Simulation summary

Task: estimate the r²SCAN result for a (100) slab of Ca3Mg2In2 (space group No. 71) (9.3 Å thick film).
Answer: work function Φ 2.78 eV

Q: What does r²SCAN give for Co2HfSi2 (space group No. 69)?
A: The V/N is 13.1 Å³ per atom.

Q: What does GGA-PBEsol give for Pd6Cu2Ge (space group No. 12)?
A: The elastic-constant Debye temperature TD is 316.2 K.

Q: What does HSE06 give for a (11-20) slab of MoPd3 (space group No. 166) (8.2 Å thick film) (remark: doubtful: it includes the strain energy of another functional's geometry)?
A: The γ_surf is 1.82 J m⁻².

Task: estimate the r2SCAN+rVV10 result for P substituting for S (site 1 of 2) in PbSnSSe (space group Cm) (1 in 9) (remark: doubtful).
Answer: energy of substitution 1.25 eV

Q: What does HSE06 give for Sn substituting for Ga (site 2 of 2) in Sr5Ga2Bi (space group I4/mcm) (12.5% Sn)?
A: The average DOS within approximately ±0.4 eV of the Fermi level is 0.646 states/eV per atom.

Task: estimate the HISS result for the neutral point defect V(In) (next to 6 Ag and 2 In) in Sr3Ag8In3 (space group No. 12) (28 atoms per supercell).
Answer: average DOS within approximately ±0.4 eV of the Fermi level 0.375 states/eV per atom

Q: What does LDA give for the neutral point defect V(As) (site 2 of 3) in Y6PAs5 (space group No. 12) (36-site supercell, all Δμ = 0 relative to the elemental phases) (remark: doubtful: it includes the strain energy of another functional's geometry)?
A: The formation energy is 3.60 eV.

Q: What does WC give for a (010) slab of Au3Cu2In (space group No. 65) (6.5 Å thick film) (remark: doubtful: it includes the strain energy of another functional's geometry)?
A: The γ_surf is 1.06 J m⁻².

In the lab, Sr3NBi (Pm-3m) shows a = 5.207 Å (cubic antiperovskite).
Task: estimate the r²SCAN result for antiperovskite Sr3NBi.
Answer: lattice parameter along the a axis 5.230 Å, calculated density 5.640 g/cm^3, average nearest-neighbor distance 2.832 Å and Bi–neighbour distance averaged over the 12 closest atoms 3.698 Å

Task: estimate the GGA-PBEsol result for Ni5Co2Cu4 (space group Cm).
Answer: E_f 0.07 eV atom⁻¹

Q: What does PET-MAD-S 1.6 (machine-learned potential) give for the neutral point defect V(Cu) in Sr3Rh7Cu2 (space group No. 12) (36-site supercell, all Δμ = 0 relative to the elemental phases)?
A: The formation energy is 1.33 eV.

Task: estimate the GGA-PBEsol result for the point defect Ga(Cr) in L12 CrPt3 (space group No. 221) (substitution level 1/8).
Answer: average DOS within approximately ±0.4 eV of the Fermi level 1.056 states/eV per atom, spin polarisation in the vicinity of the Fermi level 57.35 %, total magnetic moment per cell 18.39 Bohr magnetons and highest spin magnetic moment among all atomic sites 2.723 Bohr magnetons

Q: What does optB88-vdW give for a (010) slab of Sr6GeN2 (space group No. 12) (7.9 Å thick film) (remark: doubtful: it includes the strain energy of another functional's geometry)?
A: The γ_surf is 0.52 J m⁻².

Task: estimate the r²SCAN result for the neutral point defect V(Co) in Fe2CoPt5Ni2 (space group No. 10) (40 atoms per supercell).
Answer: average DOS within approximately ±0.4 eV of the Fermi level 0.738 states/eV per atom, spin polarisation in the vicinity of the Fermi level -56.13 %, total magnetic moment per cell 47.42 Bohr magnetons and highest spin magnetic moment among all atomic sites 3.404 Bohr magnetons

Task: estimate the GGA-PBEsol result for a (10-10) slab of MgZrAl (space group No. 189) (6.8 Å thick film).
Answer: work function Φ 3.87 eV

Task: estimate the GGA-PBEsol result for the point defect Re(Co) in γ′-TaCo3 (substitution level 1/24).
Answer: average DOS within approximately ±0.4 eV of the Fermi level 1.048 states/eV per atom

Q: What does TM give for a (100) slab of Ti2NbZn (space group No. 139) (3.9 Å thick film)?
A: The work function Φ is 4.02 eV.

Task: estimate the GGA-PBEsol result for the point defect Nb(Zr) in Zr2GaSb3 (space group No. 115) (substitution level 1/8).
Answer: energy of substitution 0.98 eV

Task: estimate the AM05 result for the (11-20) surface of BaSrMgPd (space group R3m) (6.9 Å film).
Answer: work function Φ 1.86 eV

Q: What does r²SCAN give for a (100) slab of Sc2Ti2Ge2N (space group No. 139) (6.0 Å thick film)?
A: The γ_surf is 1.74 J m⁻².

Task: estimate the PET-OMat-S (machine-learned potential) result for BaSrNi2Pb6 (space group No. 38).
Answer: E_f -0.25 eV atom⁻¹

In the lab, undoped MgSiN2 (Pna21) shows a band gap of 5.6 eV (X-ray emission and absorption).
Task: estimate the r²SCAN result for Au substituting for Si in orthorhombic MgSiN2 (space group Pna21) (6.25% Au).
Answer: computed largest Eg near the Fermi energy 2.671 eV and computed energy of the lowest unoccupied state relative to the highest occupied state 0.779 eV

Q: What does r²SCAN give for a (100) slab of Zr6PtPd (space group No. 139) (7.0 Å thick film)?
A: The average DOS within approximately ±0.2 eV of the Fermi level is 1.338 states/eV per atom.

Q: What does SevenNet-l3i5 (machine-learned potential) give for Ti5Ru6Sb (space group Immm) (remark: without LO-TO splitting)?
A: The ω_max(Γ) is 257 cm⁻¹.

Task: estimate the r²SCAN result for the point defect Cl(Se) (3-fold site) in Chevrel-phase SrMo6Se8 (substitution level 1/16).
Answer: lattice parameter along the a axis 9.658 Å, c-axis length 12.07 Å, mean distance between the dopant and its 3 nearest neighbours 2.494 Å and change in average atomic volume -0.491 %

Task: estimate the AM05 result for the point defect K(Cs) in Cs2TcF6 (space group No. 164) (K doping level: 25%).
Answer: average DOS within approximately ±0.4 eV of the Fermi level 0.931 states/eV per atom

Q: What does GGA-PBEsol give for Ba4Zn4P2BiSbO2 (space group No. 1) (remark: doubtful: it relaxed to a cell whose proportions differ from the given one's by over 8%)?
A: The hole effective mass (harmonic mean over directions) is 0.186 m_0 and the enthalpy of mixing ΔH_mix from the Cm end members Ba2Zn2PSbO and Ba2Zn2PBiO is 0.424 meV/atom.

Q: What does HSE06 give for the neutral point defect V(Al) in Pd3Al (space group No. 140) (32 atoms per supercell)?
A: The average DOS within approximately ±0.4 eV of the Fermi level is 0.394 states/eV per atom.

Task: estimate the GGA-PBEsol result for ordered InP0.8As0.2 (space group No. 166).
Answer: V/N 20.8 Å³ per atom

Task: estimate the GGA-PBEsol result for the point defect Ti(Zr) (site 2 of 2) in ScHfZr2 (space group No. 62) (substitution level 1/16).
Answer: energy of substitution 0.22 eV

Task: estimate the PBEsol+SOC result for a sheet of TiMnS4 (space group P2/m) (2 layers).
Answer: magnetization M 0.49 μ_B/atom